a single Pt adatom at a densely packed step edge of Ag(100) was studied in transition-state theory on r2SCAN+rVV10 (remark: this method missed its lab check on barriers; the adatom is metastable, as it's lower once it enters or rearranges the surface), where its rate per path of hopping on the terrace (25 °C) equals 7.4e-07 s⁻¹, its rate per path of hopping on the terrace (100 °C) equals 0.0039 s⁻¹, its rate per path of hopping on the terrace (250 °C) equals 67 s⁻¹ and its rate per path of hopping on the terrace (400 °C) equals 15000 s⁻¹.